the gas-phase reaction ZrCp2Me2 + HF → ZrCpMe2F + CpH was studied in transition-state theory on PBE0-D3(BJ) (remark: not checked against measurements; the barrier from the reactants' complex may be much higher), where its lg(k′/s⁻¹) at 200 °C and 100 Pa coreactant partial pressure, pseudo-first-order equals -3.8, its lg(k′/s⁻¹) at 300 °C and 100 Pa coreactant partial pressure, pseudo-first-order equals -2.5 and its lg(k′/s⁻¹) at 400 °C and 100 Pa coreactant partial pressure, pseudo-first-order equals -1.7. Within transition-state theory on r²SCAN-D4//PBE0-D3(BJ), the gas-phase reaction Sn(iPr)(NMe2)3 + H2O → Sn(iPr)(NMe2)2(OH) + HNMe2 (remark: not checked against measurements; the reactants first form a complex; the barrier from the reactants' complex may be much higher) is found to have a lg(k′/s⁻¹) at 200 °C and 100 Pa coreactant partial pressure, pseudo-first-order of 3.5, a lg(k′/s⁻¹) at 300 °C and 100 Pa coreactant partial pressure, pseudo-first-order of 3.3 and a lg(k′/s⁻¹) at 400 °C and 100 Pa coreactant partial pressure, pseudo-first-order of 3.2. Within transition-state theory on ωB97M-V//PBE0-D3(BJ), the gas-phase reaction AlEt2Cl + NH3 → AlEtCl(NH2) + C2H6 (remark: not checked against measurements; the barrier from the reactants' complex may be much higher) is found to have a lg(k′/s⁻¹) at 200 °C and 100 Pa coreactant partial pressure, pseudo-first-order of 0.4, a lg(k′/s⁻¹) at 300 °C and 100 Pa coreactant partial pressure, pseudo-first-order of 0.7 and a lg(k′/s⁻¹) at 400 °C and 100 Pa coreactant partial pressure, pseudo-first-order of 1.0. the gas-phase reaction Sc(OiPr)3 + H2O → Sc(OH)(OiPr)2 + iPrOH was studied in transition-state theory on r²SCAN-D4//PBE0-D3(BJ) (remark: not checked against measurements; the saddle lies below the separated products; the reactants first form a complex; the barrier from the reactants' complex may be much higher), where its lg(k′/s⁻¹) at 400 °C and 100 Pa coreactant partial pressure, pseudo-first-order equals 6.7.